Simulation summary

Crystal & Theory & Distance to the nearest Re atom (at its lowest site) [Å] & Height above the clean surface's outermost atom (at its lowest site) [Å] & Bader charge (at its lowest site) [e] & Magnitude of its Hirshfeld spin moment (at its lowest site) [μB] & Energy in the hcp hollow less that in the fcc hollow [eV] \\
\hline
single niobium atom on the (0001) face of rhenium & r²SCAN+rVV10 & 2.49 & 1.93 & 0.69 & 0.00 & -0.027 \\